- orthorhombic Mo2RuNi (Cmmm): DFT (PBEsol) volume 13.6 Å³/atom
- orthorhombic ScHfZr2 (Cmmm): HSE06 hybrid DFT density of states within about 0.2 eV of the Fermi level 1.087 states/eV per atom, mean Fermi velocity 3.695 10⁵ m/s